Simulation summary

Formula, Space group, Method, Result
wurtzite-derived Zn3MoN4, -, Boltzmann equation in r2SCAN, "r2SCAN BTE coherent share of κ_lat at 300 K 0.83 %; lattice thermal conductivity anisotropy ratio κ_max/κ_min at 300 K (BTE, r2SCAN) 1.21; r2SCAN BTE phonon thermal conductivity κph in the direction of poorest heat conduction at 300 K 28.99 W m-1 K-1; average phonon broadening relative to mode frequency at 300 K from the BTE with the r2SCAN functional 1.08 %; mean phonon thermal conductivity at 300 K calculated with the r2SCAN functional 31.49 W m-1 K-1"
Pb2O3, "P2_1/c, no. 14", Boltzmann equation in r2SCAN, "r2SCAN BTE coherent share of κ_lat at 300 K 19.01 %; lattice thermal conductivity anisotropy ratio κ_max/κ_min at 300 K (BTE, r2SCAN) 1.22; r2SCAN BTE phonon thermal conductivity κph in the direction of poorest heat conduction at 300 K 1.77 W m-1 K-1; average phonon broadening relative to mode frequency at 300 K from the BTE with the r2SCAN functional 3.57 %; mean phonon thermal conductivity at 300 K calculated with the r2SCAN functional 2 W m-1 K-1"
ZnBe3Se4, "P-43m, no. 215", Boltzmann equation in r2SCAN, "r2SCAN BTE coherent share of κ_lat at 300 K 0.64 %; lattice thermal conductivity anisotropy ratio κ_max/κ_min at 300 K (BTE, r2SCAN) 1.00; r2SCAN BTE phonon thermal conductivity κph in the direction of poorest heat conduction at 300 K 28.81 W m-1 K-1; mean phonon Γ/ω (r2SCAN, 300 K) 0.5 %; BTE-calculated mean phonon thermal conductivity κph at 300 K using the r²SCAN functional 28.81 W m-1 K-1"
Sc3AlO6, R-3, Boltzmann equation in r2SCAN, "r2SCAN BTE coherent share of κ_lat at 300 K 4.49 %; lattice thermal conductivity anisotropy ratio κ_max/κ_min at 300 K (BTE, r2SCAN) 1.13; lowest directional κL at 300 K (r2SCAN) 16.1 W m-1 K-1; average phonon broadening relative to mode frequency at 300 K from the BTE with the r2SCAN functional 1.11 %; BTE-calculated mean phonon thermal conductivity κph at 300 K using the r²SCAN functional 17.51 W m-1 K-1"